According to DFT-PBEsol, Sc substituting for Al at the Σ11 (113)[1-10] symmetric tilt grain boundary in L12 Al3Sc (one antisite atom per 1.11 nm²) (remark: not checked against measurements) has a segregation energy from a substitutional site in bulk Al3Sc (negative if bound) (most stable site) of -0.52 eV.